Calculated properties

Compound; Space group; Method; Result
Cs2SnF6; P-3m1; r2SCAN+rVV10; "lowest zone-center optical phonon frequency 63 cm-1; wavenumber of the highest vibrational mode at the Brillouin zone center with TO–LO splitting 583 cm-1"
trirutile Li2GeF6; -; r2SCAN+rVV10; "lowest zone-center optical phonon frequency 63 cm-1; wavenumber of the highest vibrational mode at the Brillouin zone center with TO–LO splitting 691 cm-1"
Ca2BiBr; R-3m, No. 166; r2SCAN+rVV10; "lowest zone-center optical phonon frequency 50 cm-1; wavenumber of the highest vibrational mode at the Brillouin zone center with TO–LO splitting 204 cm-1"
Na2SnF6; P42/mnm; r2SCAN+rVV10; "lowest zone-center optical phonon frequency 11 cm-1; wavenumber of the highest vibrational mode at the Brillouin zone center with TO–LO splitting 610 cm-1"
Ca2SbCl; R-3m, No. 166; r2SCAN+rVV10; "lowest zone-center optical phonon frequency 65 cm-1; wavenumber of the highest vibrational mode at the Brillouin zone center with TO–LO splitting 235 cm-1"
Ca2SbI; R-3m, No. 166; r2SCAN+rVV10; "lowest zone-center optical phonon frequency 54 cm-1; wavenumber of the highest vibrational mode at the Brillouin zone center with TO–LO splitting 226 cm-1"
Zn3BeSe4; P-43m, No. 215; r2SCAN+rVV10; "lowest zone-center optical phonon frequency 73 cm-1; wavenumber of the highest vibrational mode at the Brillouin zone center with TO–LO splitting 477 cm-1; inverse effective dielectric constant (1/ε∞ − 1/ε_0) 0.0500"